Within r2SCAN, YAgSSe in Cmm2 (+2.25% uniaxial strain along [010], other dimensions held) is found to have an average nearest-neighbor distance ⟨dNN⟩ of 2.701 Å, a d_min(Ag–first shell) of 2.674 Å and a maximum distance from Ag to its first-shell neighbors of 2.689 Å.
Mg2La2Ag3AuIn2 in C2 (on the lattice of Mg2La2Ag3AuAl2) was studied in r2SCAN, where its average nearest-neighbor distance ⟨dNN⟩ equals 2.808 Å and its mean distance between the indium site and the 8 closest atoms equals 2.902 Å.
Within r2SCAN, Sn₄MgSe₅ in #166 (under biaxial strain of +1% in the (0001) plane, other dimensions fixed) is found to have an average nearest-neighbor distance ⟨dNN⟩ of 2.961 Å, a d_min(Sn–first shell) of 3.008 Å and a maximum distance from Sn to its first-shell neighbors of 3.054 Å.
InGaSe2Te in Cm (-2.25% biaxial strain in the (001) plane, other dimensions held) was studied in r²SCAN+D3(BJ), where its average nearest-neighbor distance ⟨dNN⟩ equals 2.536 Å, its d_min(Ga–first shell) equals 2.320 Å and its maximum distance from Ga to its first-shell neighbors equals 2.617 Å.
HgAg₂GeS₄ in #121 (under biaxial strain of -3% in the (001) plane, other dimensions fixed) was studied in HSE06, where its average nearest-neighbor distance ⟨dNN⟩ equals 2.322 Å, its d_min(Ge–first shell) equals 2.208 Å and its maximum distance from Ge to its first-shell neighbors equals 2.208 Å.
ZrHfS₃Te in #8 (under biaxial strain of +1.5% in the (100) plane, other dimensions fixed) was studied in r²SCAN+D3(BJ), where its average nearest-neighbor distance ⟨dNN⟩ equals 2.606 Å, its d_min(S–first shell) equals 2.528 Å and its maximum distance from S to its first-shell neighbors equals 2.595 Å.
Within r2SCAN, zinc blende AlAs ([001], [110] shear strain component = +3%) is found to have an average nearest-neighbor distance ⟨dNN⟩ of 2.444 Å, a d_min(Al–first shell) of 2.444 Å and a maximum distance from Al to its first-shell neighbors of 2.474 Å.
Within r2SCAN, tetragonal YOF ([110], [001] shear strain component = +4.5%) is found to have an average nearest-neighbor distance ⟨dNN⟩ of 2.296 Å, a d_min(O–first shell) of 2.229 Å and a maximum distance from O to its first-shell neighbors of 2.241 Å.
Within r2SCAN, SnIn₂S in #122 (uniaxially strained by +2.25% along [110], zero transverse strain) is found to have an average nearest-neighbor distance ⟨dNN⟩ of 2.708 Å, a d_min(S–first shell) of 2.679 Å and a maximum distance from S to its first-shell neighbors of 2.694 Å.
Within r2SCAN, Ga₂Se₂Te in #109 (uniaxially strained by +1% along [001], zero transverse strain) is found to have an average nearest-neighbor distance ⟨dNN⟩ of 2.458 Å, a d_min(Se–first shell) of 2.431 Å and a maximum distance from Se to its first-shell neighbors of 2.478 Å.
Within r2SCAN, AlPdSb in #216 (lattice parameters set to NiAlSb values) is found to have an average nearest-neighbor distance ⟨dNN⟩ of 2.561 Å and a mean distance between the palladium site and the 8 closest atoms of 2.561 Å.
ScNaTe2 in P-421m (on the lattice of ScAgTe2) was studied in HSE06, where its average nearest-neighbor distance ⟨dNN⟩ equals 2.851 Å and its mean distance between the sodium site and the 4 closest atoms equals 2.830 Å.